First-principles data

- TiI4* + SiCl3* -> TiI3* + SiCl3I* on Si-terminated C54-TiSi2 (111): rev-vdW-DF2 (remark: this method missed its lab check; close to its periodic image, so may depend on the cell's size; only an estimate, as no saddle converged; further bonds break past the saddle) Ea relative to separately adsorbed reactants 0.58 eV
- baddeleyite-type HfO2, interstitial Mn (Mn_{i}) diffusion, path: the lowest for long-range travel along one line, charge +2: DFT (PBEsol) (remark: a change of spin could lower the barrier; the supercell may bias an open shell's anisotropy; not checked against measurements) ∂Em/∂ε_biax in the (001) plane, tensile strain positive -2 meV/%, dE_m/dε (uniaxial stress ∥ [100], tensile ε > 0) -35 meV/%
- β-Ga2O3 in C2/m, N interstitial, total magnetic moment 1 μB for q = 0 and 0 μB for q = -1, metastable configuration at q = -1: DD-r2SCAN + one-dimensional multiphonon theory with HSE06 coupling (remark: such values missed their lab check badly, and real capture can be far faster) direct multiphonon-emission cross section for conduction-band electron capture at room temperature, q = 0 2.3e-16 cm²
- amorphous SiO2 network averaging 1/6 OH group per Si atom (model stoichiometry Si36O75H6), reaction Si-OH + H2 → Si-H + H2O of one molecule with one Si-OH bond, scission of one typical 1.62 Å bond, first shell of attacked Si: 4 O, of departing O: 1 H + 1 Si, O-centered angle involving this bond 116°: r2SCAN on r2SCAN+rVV10 geometries (remark: the same calculation in r2SCAN+rVV10 missed its lab check on reaction energies; the glass is a bond-switching model) E(reacted glass) + E(gas-phase by-product) − E(pristine glass) − E(gas-phase reactant) 1.13 eV
- zincblende SiGe in F-43m, complex formed by an O interstitial and a F interstitial, an ordered alloy, charge -1, Cs symmetry, local vibrational mode: the 7th highest of 7 found about its light atoms, in a phonon gap: r2SCAN meta-GGA (remark: its lab check passed, but had no case like this; the defect has a further local mode, which wasn't calculated) harmonic vibrational wavenumber 252 1/cm, harmonic frequency ω with the defect oxygen atom labeled as ¹⁸O instead of ¹⁶O 252 1/cm
- VN in P-6m2, Cu migration by the vacancy mechanism, on V's site, paired with a vacancy of V: PBEsol on r2SCAN geometries (remark: not checked against measurements; a structure wasn't relaxed in its final electronic state) solute–vacancy binding energy (positive = attractive) 0.31 eV
- P6₃mc phase of ZnO with 2.08% of its zinc atoms replaced by indium (8.8×10²⁰ cm⁻³), non-SOC calculation, ordered array of neutral impurities, host at its undoped r2SCAN lattice constants: HSE06 on r2SCAN geometries (remark: not checked against measurements) electron Fermi energy (EF − Ec) with the donors replaced by host atoms and their electrons compensated by jellium 1.038 eV
- Hf0.5Zr0.5O2:(V,N) in the polar Pca2₁ phase, 6.25% cation-site V and 3.12% anion-site N, no applied stress, random alloy modelled by one Hf15Zr15V2O62N2 SQS, single-domain, axis convention: 1 the longest axis, 3 parallel to P on the fluorite-referenced branch: DFT (PBEsol) (remark: not checked against measurements; functionals disagree widely) stress-form piezoelectric constant (e33) -1.66 C m⁻²
- the coincidence interface of Rh(111) with bcc Ta(110), matched at 6:5 surface cells, rotated by 19.5°, Ta strained by -0.4% and -2.4%: RPBE (remark: the same calculation in r2SCAN missed its lab check; an idealized interface) work of adhesion per unit area 4.57 J m⁻²
- D019 MoRh3 in P63/mmc: r2SCAN + spin-orbit coupling (remark: not checked against measurements) ħ²ω_p² (Drude, E ∥ a) 22.6 eV², c-axis Drude plasma energy squared 24.2 eV²
- a-InGaZnO (In:Ga:Zn = 2:3:1), O atom (bonded to 1 In and 2 Ga; to 1 In, 2 Ga and 1 Zn without the defect; 3.82 Å from the defect) at an O vacancy (charge +2; the missing O was bonded to 1 In and 2 Ga; nearest metals In at 2.2 Å, Ga at 2.2 Å, Ga at 2.3 Å, In at 3.4 Å and Zn at 3.4 Å): r2SCAN meta-GGA (remark: not checked against measurements; a learned potential made the glass; without the cell's charged background, about 0.2 eV higher per unit of positive charge; with the core hole its sign may differ) initial-state oxygen 1s core-electron binding energy minus its mean value in the film without defects 0.38 eV, ΔEB(O 1s, initial state) with respect to the same site in the defect-free cell 0.19 eV
- bare copper (111) substrate, band of the bend of CH bonded to two C (mixed with the skeletal bend at C bonded to two C and N; the 8th highest in wavenumber of 8 such; one mode per cell) at the reacting site after the step aniline → NHPh* + H* (aniline dissociates at a bond to H), cell covering 0.9 square nanometres: rev-vdW-DF2 (remark: not checked against measurements; the product may have lower forms) IR intensity per cell from the dynamic dipole normal to the surface 33 km/mol
- diamond cubic Si in Fd-3m, In on Si's site next to interstitial F, charge 0, C1 but nearly Cs symmetry, local vibrational mode: the only one, mainly a stretch of Si-F: HSE06 at r2SCAN's lattice harmonic mode frequency ω (64-site supercell, Brillouin zone sampled at one point) 761 1/cm
- one Rh atom on a free-standing h-BN sheet, one layer thick, with a 21.8° grain boundary built from 5-7 dislocation cores with N-N bonds, at the highest point of the minimum-energy path through the sheet: r2SCAN+rVV10 (remark: the highest hop lies on one face, not in the crossing) z − z_mid, with z_mid the mid-plane of the sheet 1.81 Å, net atomic charge of Rh from Bader analysis 0.30 e, site-projected moment of Rh (Hirshfeld scheme) 0.58 Bohr magnetons, total spin magnetic moment 1 Bohr magnetons, shortest Rh-N distance 1.92 Å, shortest Rh-B distance 2.17 Å
- sinoite (Si2N2O), N vacancy, charge +2, spin 1/2, about C1 symmetry, nucleus: O with 2 Si at 1.59 to 1.67 Å, 3.64 Å from the atom with the most spin: HSE06 hybrid DFT (remark: this charge is never the stable one) isotropic part of the ¹⁷O hyperfine tensor -42.8 MHz, axial component of the ¹⁷O hyperfine tensor, (A∥ − A_iso)/2 -4.84 MHz, ¹⁷O quadrupole coupling constant -5.60 MHz, ηQ 0.29, N↑ − N↓ in the atom's Voronoi cell 0.037 electrons, spin-up minus spin-down s occupation in the atom's PAW sphere 0.005 electrons
- w-AlN:B with B at 4.17% of cation sites, (0001) thin film, in-plane biaxial strain -2%, one Al46B2N48 quasirandom supercell, homogeneous ferroelectric switching along the path through the planar h-BN-like configuration: DFT (PBEsol) (remark: not checked against measurements) activation barrier for ferroelectric switching 542.1 meV per formula unit, relative energy of the reversed state (initial state = 0, dopants not redistributed) 0.0 meV per formula unit